Computed values

PtTiSi$_{2}$ in P2$_{1}$/m, monoclinic by PBE => density of states within about 0.2 eV of the Fermi level 0.322 states/eV per atom